Compound & System & Method & Remark & Result \\
\hline
amorphous SiO2 surface with an OH density of 4.1 nm⁻² & reaction O-H* + HfI4 → O-HfI3* + HI at a full inhibitor layer of (dimethylamino)trimethylsilane (bound by SiMe3(NMe2) + H* → SiC3H9* + C2H7N; 2.8 per nm²), lateral cell area: 1.45 nm² & r²SCAN+rVV10 & an unconfirmed saddle; one patch of a glass that a learned potential made; the slab has a lower form & net Bader charge of the reacting O atom at the TS -1.45 e; net Bader charge of the reacting H atom at the TS 0.35 e; net Bader charge of the reacting Hf atom at the TS 2.21 e; net Bader charge of the reacting I atom at the TS -0.37 e \\
aqueous cleavage of the Ge-O bond of GeH2(SiH3)-OH (a cluster model of SiGe) by OH⁻ & associative attack at 1 molar etchant, with 3 more water molecules included explicitly & r²SCAN-D4/SMD//B3LYP-D4 & this method missed its lab check; the change with temperature is unreliable & log10 of the reaction rate per bond in 1/s from the Eyring equation at 80 °C with 1 M etchant 6.5 \\
polar orthorhombic (Pca21) ZrO2 with Dy on 6.25% of the cation sites and compensating vacancies on 1.56% of the O sites & stress-free, one quasi-random Zr30Dy2O63 cell & HSE06 on r²SCAN+rVV10 geometries & not checked against measurements; 4f levels left out & calculated energy gap (counting any defect levels) 4.8 eV \\
β-Si3N4(0001) with 6.0 × 10¹⁴ cm⁻² OH and 6.0 × 10¹⁴ cm⁻² NH & reaction N-H* + Hf(NMe2)4 → N-Hf(NMe2)3* + HNMe2 (Hf(NMe2)4 = tetrakis(dimethylamido)hafnium) at a full inhibitor layer of (dimethylamino)trimethylsilane (bound by SiMe3(NMe2) + H* → SiC3H9* + C2H7N; 2.0 per nm²), less one molecule per cell,, lateral cell area: 1.50 nm² & r²SCAN+rVV10 & not checked against measurements; an unconfirmed saddle; other bonds change too; the slab has a lower form & ΔETS (vs. separated reactants) -0.03 eV; reaction barrier from the adsorbed state 1.33 eV; ΔE‡ shift of the TS level by the inhibitor (inhibited − uninhibited, best site on each) 0.32 eV \\
[Fe(C6H5O)(H2O)5]2+ cation in aqueous media & octahedral, sextet, ligand bound by 1 phenolic O; ligand, in any protonation state: phenolate & B3LYP-D4/C-PCM with no outer waters & a ligand is largely a radical, so the oxidation state is only formal & highest vibrational wavenumber in the harmonic approximation 3819 cm-1 \\
sinoite (disilicon dinitride oxide) & S atom occupying an O lattice site & DD-RSH-CAM & the carriers may be the host's own; a charge may not be stable & highest thermodynamically stable charge state 2 e \\
pristine W(110) & (cyclopentadienyl)tris(dimethylamido)hafnium adsorbed on a full inhibitor layer of hexanethiol (bound by HexSH → C6H13S* + ½ H2; 6.1 per nm²), less one molecule per cell,, lateral cell area: 1.48 nm² & rev-vdW-DF2//r²SCAN+rVV10 & not checked against measurements; the reference layer relaxed to a lower form & ΔE_ads for the molecularly adsorbed state (negative = stable) -0.68 eV \\
clean ruthenium (0001) surface & ordered monolayer of the alkyne C8H6 (R-C≡CH → RCC* + ½ H2, R = phenyl), surface density 4.54 molecules per nm², 2 in each cell & optB88-vdW on rev-vdW-DF2 geometries & not checked against measurements & energy of reaction per attached molecule starting from the unfunctionalised substrate and the gas (negative if downhill) -2.67 eV \\